formula & system & theory & remark & result \\
\hline
a-HfO$_{2}$ slab with 6.7 surface OH per nm² & reaction O-H* + HfCl4 → O-HfCl3* + HCl at a full inhibitor layer of pinacolborane (bound by HBpin + H* → BC6H12O2* + H2; 3.3 per nm²), less one molecule per cell,, 1.19 nm² cell & r2SCAN+rVV10 & one patch of a glass that a learned potential made & reacting H-Cl distance at the transition state 1.31 Å; reacting Hf-O distance at the transition state 1.95 Å; reacting O-H distance at the transition state 1.91 Å; reacting Hf-Cl distance at the transition state 2.89 Å \\
amorphous Al2O3 with 7.2 OH per nm² & reaction O-H* + MoO2Cl2 → O-MoO2Cl* + HCl at a full inhibitor layer of trimethoxy(phenyl)silane (bound by SiPh(OMe)3 + H* → SiC8H11O2* + CH4O; 1.8 per nm²), less one molecule per cell,, 1.11 nm² cell & r2SCAN+rVV10 & one patch of a glass that a learned potential made; the slab has a lower form & reacting H-Cl distance at the transition state 1.52 Å; reacting Mo-O distance at the transition state 1.93 Å; reacting O-H distance at the transition state 1.24 Å; reacting Mo-Cl distance at the transition state 3.01 Å \\